F-passivated 2×1 Si(100) surface with each dimer atom capped by a single F, one impact of a neutral 25 eV Ne atom, 0° incidence (along the normal), aimed 0.1 Å from the top Si atom, passing an F 1.5 Å above the top at 0.59 Å and an Si at the top at 0.10 Å, slab temperature 0 K, at the time the force on the projectile peaks; r2SCAN+rVV10 on r2SCAN geometries (remark: not checked against measurements; one trajectory, not a mean); potential energy U, with U = 0 for the slab at rest and the projectile infinitely far away 10.37 eV
reconstructed variant of F-bearing amorphous SiO2, one impact of a neutral 25 eV Xe atom, 0 K slab, normal-incidence trajectory whose line lies 0.56 Å from F 1.4 Å under the top and 0.92 Å from Si 2.3 Å under the top, taken at the projectile's force maximum; HSE06 on r2SCAN geometries (remark: not checked against measurements; one trajectory, not a mean; a learned potential made the glass); potential energy U, with U = 0 for the slab at rest and the projectile infinitely far away 4.46 eV
Si0.5Ge0.5(100)-(2×1), with one Cl on each dimer atom, one impact of a neutral 5 eV H atom, incident along the normal, on a line that passes 0.53 Å from Cl 2.0 Å above the top and 1.22 Å from Ge at the top, slab at 0 K, at the moment of the greatest force on the projectile; r2SCAN+rVV10 on r2SCAN geometries (remark: not checked against measurements; one trajectory, not a mean); potential energy U, with U = 0 for the slab at rest and the projectile infinitely far away 3.38 eV